First-principles data

TASK run on Al2SiO5 (space group Pnnm), Bi substituting for Si, 1 in 4 finished: calculated widest DOS gap near the Fermi level EF = 3.845 eV, calculated energy separation between the highest filled and lowest empty states = 0.491 eV; vs experiment: undoped Al2SiO5 (andalusite, Pnnm): band gap = 9.2 eV (300 K, normal-incidence specular reflectance)
SG4 run on Ti5Pt4NiGe5 (space group Cm), neutral O interstitial, 45-atom cell finished: calculated widest DOS gap near the Fermi level EF = 0.593 eV, calculated energy separation between the highest filled and lowest empty states = 0.593 eV
HSE run on β-Sr2SiO4, Ag substitutional on Si, 1 in 4 (remark: doubtful) finished: calculated widest DOS gap near the Fermi level EF = 2.786 eV, calculated energy separation between the highest filled and lowest empty states = 1.976 eV, net μ_spin per cell = 1 μ_B, max. atomic spin moment ms = 0.588 μ_B
OFR2 run on ZnLiNaO2 (space group P3m1, No. 156) finished: calculated widest DOS gap near the Fermi level EF = 1.751 eV, calculated energy separation between the highest filled and lowest empty states = 1.751 eV